Calculated properties

Calculations on SnTi2ZrS8 (P2/m, monoclinic) (biaxially strained by +1.5% in the (001) plane) with DFT (LDA) yield a density of states within about 0.4 eV of the Fermi energy of 0.190 states/eV per atom.
Calculations on RuCo2Ta (P4/mmm, tetragonal) with DFT-PBEsol yield a density of states within about 0.4 eV of the Fermi energy of 1.061 states/eV per atom, a largest normal-mode wavenumber at the simulation cell's Brillouin-zone center of 270.7 cm-1 and a formation energy referenced to the Pm-3m phases of TaCo3 and TaRu3 of 10.41 meV/atom.